## monoclinic Dy2O3 (C2/m)
r²SCAN results
band edge's slope at 300 K (valence edge at a fixed lattice): 0.39 meV/K
band edge's zero point shift (valence edge at a fixed lattice): 270 meV
band edge's shift at 300 K (valence edge at a fixed lattice): 330 meV

## black P (Cmce), at 600 K
r2SCAN+rVV10 results
frequency below which heat is carried (50%): 97 cm-1
frequency below which heat is carried (90%): 215 cm-1

## Sr4CoSbO8 (Cmmm, No. 65)
HSE results
electronic permittivity: 3.85
refractive index: 1.96
birefringence: 0.108
reflectance below the gap: 0.106
electronic polarisability: 22.9 Å³ per formula unit

## AgTaTeO6 (P-31c), at 600 K
r²SCAN results
lattice thermal conductivity (a): 1.6 W/(m K)
lattice thermal conductivity (b): 1.6 W/(m K)
lattice thermal conductivity (c): 0.54 W/(m K)

## Sc2TeS2 (Immm), at 600 K
r2SCAN+rVV10 results
frequency below which heat is carried (50%): 74 cm-1
frequency below which heat is carried (90%): 199 cm-1

## majindeite (Mg2Mo3O8), electrons
HSE06+SOC results
remark: The electrons are so heavy that they may hop rather than move in bands, which the calculation assumes
Seebeck coefficient at 600 K (doping 1e+18 per cm³): -827 μV/K
Seebeck coefficient at 600 K (doping 1e+19 per cm³): -628 μV/K
Seebeck coefficient at 600 K (doping 1e+20 per cm³): -430 μV/K
Seebeck coefficient at 600 K (doping 1e+21 per cm³): -228 μV/K

## Sr2ZnHfS5 (Cmc21, No. 36)
r2SCAN+SOC results
undoped conductivity over relaxation time (a, 900 K): 0.0037 ×10¹⁸ per Ω m s
undoped conductivity over relaxation time (b, 900 K): 0.00028 ×10¹⁸ per Ω m s
undoped conductivity over relaxation time (c, 900 K): 0.0011 ×10¹⁸ per Ω m s

## PtSnSe4 (C2/m, No. 12), electrons
HSE06+SOC results
highest power factor over relaxation time (300 K): 22 ×10¹⁰ W/(m K² s)
highest power factor over relaxation time (600 K): 58 ×10¹⁰ W/(m K² s)
highest power factor over relaxation time (900 K): 79 ×10¹⁰ W/(m K² s)

## SrYScTe4 (P2/m, No. 10)
r2SCAN+SOC results
remark: The undoped crystal's own electrons and holes change the coefficient by 10 μV/K or more up to 10¹⁸ per cm³ at 600 K and up to 10¹⁹ at 900 K, and the second set's often at heavier doping and lower temperature too. Those values hang on the gap, and on giving electrons and holes the same relaxation time. r2SCAN usually makes a gap too narrow. HSE06 gives these bands a gap of 0.73 eV
undoped carriers of each sign (300 K): 5.1e+15 per cm³
undoped carriers of each sign (600 K): 7.2e+17 per cm³
undoped carriers of each sign (900 K): 5.4e+18 per cm³

## SrBi2F8 (C2/m, No. 12), electrons
HSE06+SOC results
Seebeck coefficient at 600 K (doping 1e+18 per cm³): -784 μV/K
Seebeck coefficient at 600 K (doping 1e+19 per cm³): -586 μV/K
Seebeck coefficient at 600 K (doping 1e+20 per cm³): -387 μV/K
Seebeck coefficient at 600 K (doping 1e+21 per cm³): -188 μV/K

## Cu2MgSiS4 (I-42m, No. 121)
r²SCAN results
remark: signs depend on the cell's orientation
Pockels coefficient (r41): 0.58 pm/V
Pockels coefficient (r63): 0.05 pm/V

## Pb(OH)I (Pnma)
r²SCAN results
electronic permittivity: 5.37
ionic permittivity: 19.8
refractive index: 2.32
birefringence: 0.103
reflectance below the gap: 0.158
electronic polarisability: 12.5 Å³ per formula unit

## BaNdCuO2(BO3) (P4bm, No. 100)
HSE results
electronic permittivity: 4.03
refractive index: 2.01
birefringence: 0.139
reflectance below the gap: 0.112
electronic polarisability: 13.7 Å³ per formula unit

## CoAl3O6 (R3, No. 146)
r2SCAN+U results
highest polar longitudinal frequency: 844 cm-1

## baddeleyite-type TiO2 (P21/c), electrons
HSE06+SOC results
Seebeck coefficient at 600 K (doping 1e+18 per cm³): -814 μV/K
Seebeck coefficient at 600 K (doping 1e+19 per cm³): -616 μV/K
Seebeck coefficient at 600 K (doping 1e+20 per cm³): -418 μV/K
Seebeck coefficient at 600 K (doping 1e+21 per cm³): -225 μV/K

## HgCdSe2 (Cm, No. 8), electrons
HSE06+SOC results
Seebeck coefficient at 600 K (doping 1e+18 per cm³): -234 μV/K
Seebeck coefficient at 600 K (doping 1e+19 per cm³): -92 μV/K

## diiron arsenide (P4/nmm, No. 129)
r²SCAN results
percent change of axes for 1 percent of volume (a): 0.39
percent change of axes for 1 percent of volume (c): 0.22

## LaBiAl2O6 (Imm2, No. 44)
r²SCAN results
strongest infrared line: 414 cm-1
strongest infrared line's intensity: 1876 km/mol
total infrared intensity: 9924 km/mol
highest polar longitudinal frequency: 769 cm-1

## Zr4Fe4Si7 (I4/mmm, No. 139)
r²SCAN results
rms displacement along one axis at 0 K (Zr): 0.033 Å
rms displacement along one axis at 0 K (Fe): 0.037 Å
rms displacement along one axis at 0 K (Si): 0.048 Å

## Sr10MgRu4O20 (I4/m, No. 87), 300 K
r²SCAN results
lattice thermal conductivity within one 100 nm grain (a): 2.9 W/(m K)
lattice thermal conductivity within one 100 nm grain (b): 2.9 W/(m K)
lattice thermal conductivity within one 100 nm grain (c): 2.3 W/(m K)

## double perovskite Ca2InNbO6, holes
r2SCAN+SOC results
Seebeck coefficient at 900 K (doping 1e+18 per cm³): 890 μV/K
Seebeck coefficient at 900 K (doping 1e+19 per cm³): 691 μV/K
Seebeck coefficient at 900 K (doping 1e+20 per cm³): 493 μV/K
Seebeck coefficient at 900 K (doping 1e+21 per cm³): 296 μV/K

## zinc(II) sulfide (P63mc, No. 186)
r²SCAN results
static dielectric constant: 8.5
experiment: ZnS (phase not stated): static permittivity = 8.4

## Heusler Cu2TiIn (Fm-3m)
r²SCAN results
mean on site force constant (Cu): 78 N/m
mean on site force constant (Ti): 125 N/m
mean on site force constant (In): 146 N/m

## half-Heusler MgCuSn
r²SCAN results
rms displacement along one axis at 0 K (Mg): 0.060 Å
rms displacement along one axis at 0 K (Cu): 0.045 Å
rms displacement along one axis at 0 K (Sn): 0.038 Å

## Li2ZnGeO4 (Pc)
r²SCAN results
elastic constant (C11): 157 GPa
elastic constant (C12): 55.6 GPa
elastic constant (C13): 53.4 GPa
elastic constant (C22): 167 GPa
elastic constant (C23): 69.6 GPa
elastic constant (C33): 139 GPa

## Ta2VSe2S4 (R3m, No. 160)
GGA-PBEsol results
currents spin polarisation towards the majority: 13 %

## Ba3SrO4 (Cmmm), electrons
HSE06+SOC results
Seebeck coefficient at 900 K (doping 1e+18 per cm³): -652 μV/K
Seebeck coefficient at 900 K (doping 1e+19 per cm³): -454 μV/K
Seebeck coefficient at 900 K (doping 1e+20 per cm³): -262 μV/K
Seebeck coefficient at 900 K (doping 1e+21 per cm³): -101 μV/K

## YRu2P2 (I4/mmm, No. 139)
r²SCAN results
mean on site force constant (Y): 101 N/m
mean on site force constant (Ru): 260 N/m
mean on site force constant (P): 197 N/m

## BaCaTi2O6 (Amm2, No. 38)
r²SCAN results
elastic constant (C11): 275 GPa
elastic constant (C12): 103 GPa
elastic constant (C13): 97.9 GPa
elastic constant (C22): 253 GPa
elastic constant (C23): 79.9 GPa
elastic constant (C33): 76.1 GPa

## SrCaAgBi (F-43m, No. 216)
r2SCAN+SOC results
remark: The undoped crystal's own electrons and holes change the coefficient by 10 μV/K or more up to 10¹⁹ per cm³ at 300 K, up to 10²⁰ at 600 K and up to 10²⁰ at 900 K, and the second set's often at heavier doping and lower temperature too. Those values, of which some even have their sign reversed, hang on the gap, and on giving electrons and holes the same relaxation time. r2SCAN usually makes a gap too narrow. HSE06 gives these bands a gap of 0.05 eV
undoped Seebeck coefficient (300 K): -62 μV/K
undoped Seebeck coefficient (600 K): -48 μV/K
undoped Seebeck coefficient (900 K): -30 μV/K

## Ba2Nd2Cu2Ti2O11 (P4/mmm, No. 123)
r²SCAN results
formation energy: -2.92 eV per atom

## La3AuSiS7 (P63, No. 173)
r²SCAN results
electronic permittivity: 6.78
ionic permittivity: 8.46
refractive index: 2.60
birefringence: 0.020
reflectance below the gap: 0.198
electronic polarisability: 43.6 Å³ per formula unit